Within r2SCAN+rVV10, one Al atom on free-standing monolayer h-BN with a divacancy (remark: this method missed its lab check) is found to have a binding energy at the global-minimum site with respect to the free atom, positive if bound of 8.29 eV, an adsorption energy at the most stable site relative to bulk Al, negative if more stable than the bulk of -4.56 eV and an energy relative to an adatom on the pristine sheet at its deepest site of -7.99 eV.

the reaction N2H4* → 2 NH2* on Mo(110) precovered with 1.7 PhEt per nm² (1.75 nm² cell, PhEt: ethylbenzene) was studied in harmonic transition-state theory on r2SCAN+rVV10//rev-vdW-DF2 (remark: the same calculation in rev-vdW-DF2 missed its lab check on clean surfaces' barriers; the search may have missed a lower arrangement of the layer), where its log10 of the forward rate constant in s⁻¹ at 200 °C equals 9.9, its log10 of the forward rate constant in s⁻¹ at 300 °C equals 10.6, its log10 of the forward rate constant in s⁻¹ at 400 °C equals 11.0 and its log10(k_rev/s⁻¹) at 300 °C, per site at unit coverages equals -16.7.

Ru on the Ta site (Ru_Ta) in anosovite-type tritantalum pentanitride (on the 8f site with 6 N neighbours at a mean 2.09 Å) was studied in r2SCAN with HSE06 band edges (remark: a charge may not be stable; such peaks were too low in GaN), where its Eem (radiative h⁺ capture, initial charge -1) equals 0.97 eV.

aqueous-phase [AlF(H2O)5]2+ (octahedral, singlet) was studied in B3LYP-D4/C-PCM with 12 explicit outer waters, where its ⟨d(Al–F)⟩ equals 1.791 Å, its mean bond length ⟨Al–Ow⟩ equals 1.920 Å, its number of hydrogen bonds donated to outer-sphere water molecules equals 9 and its count of accepted hydrogen bonds from outer-sphere water equals 2.

Within PBE0-D3(BJ)/SMD//B3LYP-D4, the aqueous oxidation of the Si-Ge bond of SiH2(OH)-GeH3 (a cluster model of SiGe) by peracetic acid (3 further explicit waters, etchant at 1 mol/L, multistep oxidation) (remark: this method missed its lab check; in ωB97M-V/SMD it lies below a neighboring minimum, so is no barrier from that side) is found to have a ΔG‡ of TS2 (2 H transfers) measured from the separated reactants at 25 °C of 60.2 kJ mol⁻¹.

AlN (wurtzite), Li content 12.5% and P content 12.5% of cation sites (stress-free, one quasi-random Al36Li6P6N48 cell) was studied in HSE (remark: not checked against measurements), where its cell length a equals 3.094 Å and its unit-cell edge c equals 4.939 Å.

The reaction O-H* + Hf(NO3)4 → O-Hf(NO3)3* + HNO3 at a full inhibitor layer of (dimethylamino)trimethylsilane (bound by SiMe3(NMe2) + H* → SiC3H9* + C2H7N; 2.8 per nm²), less one molecule per cell, on a-SiO2 with an OH site density of 4.1 sites/nm² (1.45 nm² cell, gas at 10 Pa) was studied in transition-state theory on r2SCAN+rVV10 (remark: not checked against measurements; one patch of a glass that a learned potential made; the slab has a lower form; with estimated vibrations), where its log10 of the net rate per site in s⁻¹ at 150 °C, ignoring competing reactions equals 0.8, its log10 of the net rate per site in s⁻¹ at 250 °C, ignoring competing reactions equals 1.1 and its log10 of the net rate per site in s⁻¹ at 350 °C, ignoring competing reactions equals 1.3.

Within rev-vdW-DF2 with HSE06 band edges, Mn on the In site (Mn_In) in zinc-blende indium monoarsenide (with the pure elements as reservoirs) (remark: not checked against measurements) is found to have a midgap formation energy of 1.09 eV and a stable charge state q at midgap EF of -1 e.

One CO2 molecule in amorphous SiN:H containing 20 at.% hydrogen (modeled as Si44N62H26) (at one cell's lowest site, centred 2.61 Å from the nearest atom of the undisturbed glass, closest contact O to H 2.14 Å) was studied in r2SCAN+rVV10 (remark: not checked against measurements; the glass is a bond-switching model; for the intact gas, which may also react with the glass), where its incorporation energy relative to the isolated gas species (negative if bound) equals -0.65 eV and its E_sol(with ZPE) − E_sol(without ZPE) equals 0.02 eV.

gaseous AlMe2(CH2SiMe3)⁺ (doublet, cation of: dimethyl(trimethylsilylmethyl)aluminium) was studied in ωB97X-D3(BJ), where its stockholder (Hirshfeld) charge on Al equals 0.57 e, its Hirshfeld fragment charge per coordinated methyl group equals -0.09 e, its Hirshfeld charge on the trimethylsilylmethyl ligand equals 0.62 e, its Hirshfeld spin on Al equals 0.10, its Hirshfeld spin population on each methyl ligand equals 0.05 and its Hirshfeld spin population on the trimethylsilylmethyl ligand equals 0.81.

H_i in amorphous InGaZnO4 generated with a cooling rate of 270 K/ps (168-atom sample no. 8, Fermi level at the conduction band minimum, against ½H2) was studied in r²SCAN (remark: a learned potential made the glass; the activation energy is too high, to judge by measurements), where its sum of the lowest formation energy and the long-range migration barrier, charge +1 equals 0.01 eV.

Within CCSD(T)//ωB97X-D3(BJ), gaseous BCl(NH3) (name: amminechloroboron) (remark: not checked against measurements; the ion is at best metastable; a dipole-bound anion wouldn't show in this basis) is found to have an adiabatic electron affinity (anion is a weakly bound complex of fragments) of -0.06 eV.

the reaction Ru(C2H5)Cp(CO)2* → Ru(CH3CH)Cp(CO)2* + H* on Ru(0001) precovered with 7.5 H per nm² (1.59 nm² cell) was studied in rev-vdW-DF2, where its length of the breaking C-H bond in the transition state equals 1.48 Å, its ν_imag of the transition state (magnitude, slab frozen) equals 705 cm^-1, its net Bader charge of the adsorbate at the transition state equals -0.82 e and its zero-point vibrational energy correction to the forward reaction barrier equals -0.18 eV.

Within r2SCAN+rVV10//rev-vdW-DF2, the reaction TiCpCl3* + SiH3* → TiCpCl2* + SiH3Cl* on Si-terminated C54-TiSi2(111) (remark: the same calculation in rev-vdW-DF2 missed its lab check; only an estimate, as no saddle converged) is found to have an activation energy relative to the separately adsorbed reactants of 0.45 eV.

The recoil ejection of SiH3 from the surface of Si(110), with one H on each top Si atom, then modified (added H: 4.8 per nm²) (kick along the outward normal to the group SiH3 as a whole, which has 1 Si-Si bond to the surface and whose Si lies 0.97 Å below the highest atom, 1.25 nm² cell at 0 K) was studied in r²SCAN (remark: Bader's method divides the host's own bonds unreliably), where its initial Bader charge of the Si recoil atom equals 1.96 e and its mean Bader charge on the bonded Si neighbors before the kick equals -0.02 e.

the reaction Mo(C2H4)(CO)3(g) → Mo(CO)3(g) + C2H4(g) was studied in r2SCAN-D4//ωB97X-D3(BJ) (remark: not checked against measurements), where its ΔE_diss(0 K) equals 1.34 eV.

the gas-phase dissociation SiMe(SiH3)⁺ → SiMe⁺ + SiH3 was studied in ωB97M-V//ωB97X-D3(BJ) (remark: not checked against measurements), where its fragmentation energy at 0 K equals 1.75 eV.

Within r2SCAN-D4/SMD//B3LYP-D4, the cleavage of the B–O bond in the borosilicate glass model cluster B(OH)2–OSi(OH)3 by aqueous H3PO4 in the presence of H3O⁺ (3 further explicit waters, etchant at 1 mol/L, its parts already together, associative path) (remark: this method missed its lab check) is found to have a relative Gibbs energy of the pre-reactive complex (25 °C, separated reactants as zero) of 5.2 kJ mol⁻¹, a free energy of the B–O bond-forming transition state TS1 relative to the isolated reactants at 25 °C of 39.3 kJ mol⁻¹, a free energy of intermediate 1 (adduct) at 25 °C with respect to the separated reactants of 24.1 kJ mol⁻¹, a Gibbs free energy of the second intermediate (adduct) relative to the separated reactants at 25 °C of 47.8 kJ mol⁻¹ and a Gibbs free energy of the product complex relative to the separated reactants at 25 °C of 24.2 kJ mol⁻¹.

Within transition-state theory on optB88-vdW//r2SCAN+rVV10, butanoic acid adsorbed on W (110), bare (1.13 nm² cell) (remark: not checked against measurements; the adsorbed molecule has a nearly broken bond) is found to have an Ea(molecular desorption, 250 °C) in the Arrhenius rate law of 1.95 eV, a 150 °C rate constant for desorption as the intact molecule, as log10(k/s⁻¹) of -4.4, a 250 °C rate constant for desorption as the intact molecule, as log10(k/s⁻¹) of 0.1, a 350 °C rate constant for desorption as the intact molecule, as log10(k/s⁻¹) of 3.1 and a 450 °C rate constant for desorption as the intact molecule, as log10(k/s⁻¹) of 5.2.

The reaction O-H* + In(NMe2)3 → O-In(NMe2)2* + HNMe2 (first ligand exchange) on wurtzite-phase ZnO(0001) ALD starting surface with 5.6 bridging hydroxyls (OH) per nm² (1.08 nm² cell) was studied in r2SCAN+rVV10 (remark: the polar slab has an unscreened field), where its zero-point vibrational energy (ZPVE) correction to the barrier height, measured from the adsorbed state equals -0.10 eV, its zero-point vibrational energy (ZPVE) correction to the TS energy, relative to the separated reactants equals -0.04 eV, its change in the pre-reaction adsorption energy on including ZPE equals 0.06 eV and its zero-point energy correction to the reaction energy from the separated reactants to the separated products equals 0.10 eV.

PdBi (P63/mmc) (r2SCAN structure) was studied in LAK, where its ρ₀λ product along a (constant mean free path approximation) equals 9.92 ×10⁻¹⁶ Ω m², its ρ₀λ product along c (constant mean free path approximation) equals 11.8 ×10⁻¹⁶ Ω m² and its resistivity-mean free path product ρλ in the constant-λ approximation (from the orientationally averaged conductivity) equals 10.5 ×10⁻¹⁶ Ω m².

Within harmonic transition-state theory on optB88-vdW//rev-vdW-DF2, the elementary step N2H4* + Cl* ⟶ NH2NH* + HCl* on Cl-precovered Rh(111) at 6.0 Cl per nm² (1.01 nm² cell) (remark: the same calculation in rev-vdW-DF2 missed its lab check on clean surfaces' barriers) is found to have a log10 of the forward rate constant in s⁻¹ at 200 °C, per site at unit coverages of -1.0, a log10 of the forward rate constant in s⁻¹ at 300 °C, per site at unit coverages of 1.5, a log10 of the forward rate constant in s⁻¹ at 400 °C, per site at unit coverages of 3.3 and a log10(k_rev/s⁻¹) at 300 °C, per site at unit coverages of 7.7.

a vacuum-separated Hf0.5Zr0.5O2 (001) slab containing 2 cation planes and constructed from the non-centrosymmetric orthorhombic structure (space group Pca2_1) (polar axis c, Hf and Zr in alternate planes, with 2 H2O taken up on each face per 26 Å² cell) was studied in r2SCAN+rVV10 (remark: the same calculation in HSE06 missed its lab check; it may have no barrier to the lower form; sensitive to the arrangement of H; only metastable; the k-mesh can miss a band edge), where its bulk-referenced ionization potential of the positively polarized surface equals 5.60 eV and its bulk-referenced ionization potential of the negatively polarized surface equals 5.92 eV.

Within transition-state theory on HSE06-D3(BJ)//r2SCAN+rVV10 (no better than guessing on published processes), the initial uptake of bis(ethylcyclopentadienyl)ruthenium after the inhibitor bis(dimethylamino)dimethylsilane (100 Pa; a full layer wherever it stays) on amorphous WO3 with 4.1 OH per nm² (a model of tungsten's native oxide) versus methylated amorphous SiO2 (a model of SiOCH), with 2.8 Si-CH3 and 1.4 OH per nm² (precursor at 10 Pa) (remark: r2SCAN+rVV10 missed its lab check on sticking probabilities; first steps on ideal surfaces, not a film's selectivity; one patch of a glass that a learned potential made; the slab may have a lower form; this approach missed its lab check on selectivity; uptake on SiOCH may be too high; uptake on oxidised W may be too low) is found to have a base-10 logarithm of the oxidized-W-to-SiOCH uptake rate ratio at 150 °C of -28.3, a base-10 logarithm of the oxidized-W-to-SiOCH uptake rate ratio at 250 °C of -23.8 and a base-10 logarithm of the oxidized-W-to-SiOCH uptake rate ratio at 350 °C of -20.3.

Within B2GP-PLYP-D3(BJ)//ωB97X-D3(BJ), the ionizing electron–Co(CO)2(NO) collision producing Co(CO)2 + NO⁺ + 2e in the gas phase (remark: not checked against measurements; the double hybrid and the other functionals disagree; spin-contaminated) is found to have a 0 K thermochemical limit for the reaction of 9.86 eV.

Within HSE06 ΔSCF on r2SCAN geometries, a defect pair of Al on the Si site and a H interstitial (Al_Si–H_i) in sinoite (disilicon dinitride oxide) (charge 0, atom: N with 1 H at 1.03 Å, 2 Si at 1.78 to 1.79 Å and 1 Al at 1.96 Å, 1.0 Å from the defect) (remark: such values missed their lab check) is found to have a ΔEB(N 1s) relative to the perfect crystal of 1.82 eV.

A Zn atom (with a share of the trapped electrons; neighbours O at 1.94, 1.97 and 2.19 Å; nearest metal Ga at 2.37 Å; 2.88 Å from the defect) at interstitial H (charge -1; as a hydroxyl; nearest metals Ga at 2.4 Å, Ga at 2.4 Å, Ga at 2.4 Å, Ga at 2.5 Å and Ga at 2.8 Å) in amorphous In-Ga-Zn oxide (In:Ga:Zn = 1:4:1) was studied in r²SCAN (remark: a learned potential made the glass; it may ionize in a larger cell; metals trap two of the electrons, and in HSE06 such forms are almost never as stable as charge +1), where its change in s-orbital occupation in the atomic sphere relative to the same atom in the defect-free structure equals 0.11.

Within PBEsol on rescaled r2SCAN geometries, an unsupported (111) film with a thickness of 0.78 nm, made of IrAl (Pm-3m) (9 atomic layers, both faces Al-terminated, 300 K, current along [1-21]) (remark: not checked against measurements) is found to have a ballistic conductance divided by width (Gb/W) of 6.00 G₀/nm, a ballistic conductance per unit area of 0.598 ×10¹⁵ S/m², an area-normalized ballistic conductance relative to bulk of 1.84 and a fraction of bulk conductivity at the same constant scattering time of 1.59.

fluorine on oxygen's site in a stack of monoclinic HfO2(010) sandwiched between TiN(001) electrodes (2.1 Å from the electrode's outer plane at interface 1, at a site bonded to 3 Hf + 1 Ti, 9.4×10¹³ per cm²) was studied in HSE (remark: one site in one model; includes another atom's leaving its site), where its Bader electrons gained by the electrode from the defect equals 0.55 and its Bader partial charge of F equals -0.81 e.

Within a collision-limit estimate on r2SCAN-D4//PBE0-D3(BJ), the gas-phase reaction GaMe3(NH2Me) → GaMe3 + MeNH2 (remark: not checked against measurements) is found to have a log10(k∞,max/s⁻¹) at 200 °C of 9.2, a log10(k∞,max/s⁻¹) at 300 °C of 10.7 and a log10(k∞,max/s⁻¹) at 400 °C of 11.7.

the protonolysis reaction TiI4(g) + CH3OH(g) → Ti(CH3O)I3(g) + HI(g) was studied in transition-state theory with Eckart tunneling on ωB97M-V//ωB97X-D3(BJ) (remark: this method missed its lab check on rates), where its log10 P_rxn (per collision, T = 100 °C, high-pressure limit) equals -6.8, its log10 P_rxn (per collision, T = 200 °C, high-pressure limit) equals -6.1, its log10 P_rxn (per collision, T = 300 °C, high-pressure limit) equals -5.7 and its log10 P_rxn (per collision, T = 400 °C, high-pressure limit) equals -5.4.

One NH3 molecule in amorphous silicon oxycarbide with 9% C and no H (modelled as Si42C10O64) (at one cell's bottleneck, in a ring of 9 Si and 9 O atoms, centred 2.39 Å from the nearest atom of the undisturbed glass, closest contact H to O 2.17 Å, at the transition state) was studied in r2SCAN+rVV10 (remark: the glass is a bond-switching model; for the intact gas, which may also react with the glass), where its harmonic wavenumber ν̃ of the 7th highest guest mode in a rigid glass matrix equals 570 cm^-1, its harmonic wavenumber ν̃ of the 8th highest guest mode in a rigid glass matrix equals 470 cm^-1, its harmonic wavenumber ν̃ of the 9th highest guest mode in a rigid glass matrix equals 320 cm^-1, its harmonic wavenumber ν̃ of the 10th highest guest mode in a rigid glass matrix equals 190 cm^-1 and its harmonic wavenumber ν̃ of the 11th highest guest mode in a rigid glass matrix equals 160 cm^-1.